| formula | symmetry | case | theory | E$_{form}$ [eV] |
|---|---|---|---|---|
| TiMo$_5$Ir$_2$ | P$\bar{4}$m2, #115 | neutral titanium vacancy, 32-atom cell, from the pure elements | PBEsol | 3.52 |